RPBE on rescaled r2SCAN geometries gives one C atom captured by the Al monovacancy in nickel monoaluminide [Pm-3m] (C next to 5 Ni and 1 Al, host Ni displaced off the lattice sites) (remark: not checked against measurements; the lone vacancy reconstructs, with one Ni atom moved from its own site to a site of Al) a binding energy of interstitial C to the vacancy (positive if they attract, without zero-point energy) of 1.13 eV and a binding energy of interstitial C to the vacancy (positive if they attract, with zero-point energy from r2SCAN) of 1.14 eV.